Simulation summary

[DFT-PBEsol] ScNiRhSi2 (I-4m2, tetragonal): elastic stiffness constant C33 = 291.2 GPa, elastic stiffness constant C44 = 78.75 GPa, ν_VRH = 0.308, longitudinal sound velocity v_l (polycrystalline) = 6.595 km s⁻¹, polycrystalline transverse sound velocity = 3.475 km s⁻¹, elastic Debye temperature θ_D = 476.1 K
[DFT-PBEsol] Ti2NiAl3 (R-3m): elastic stiffness constant C33 = 270.9 GPa, elastic stiffness constant C44 = 92.25 GPa, ν_VRH = 0.216, longitudinal sound velocity v_l (polycrystalline) = 7.697 km s⁻¹, polycrystalline transverse sound velocity = 4.634 km s⁻¹, elastic Debye temperature θ_D = 624.9 K
[DFT-PBEsol] Sn5Ge2Si3 (R3m, rhombohedral): elastic stiffness constant C33 = 111.0 GPa, elastic stiffness constant C44 = 26.24 GPa, ν_VRH = 0.290, empirically estimated Vickers hardness = 3.934 GPa, longitudinal sound velocity v_l (polycrystalline) = 4.216 km s⁻¹, polycrystalline transverse sound velocity = 2.293 km s⁻¹
[DFT (LDA)] NaLi3Te2 (P-4m2, tetragonal): elastic stiffness constant C33 = 47.23 GPa, elastic stiffness constant C44 = 14.78 GPa, ν_VRH = 0.271, longitudinal sound velocity v_l (polycrystalline) = 3.709 km s⁻¹, polycrystalline transverse sound velocity = 2.080 km s⁻¹, elastic Debye temperature θ_D = 239.7 K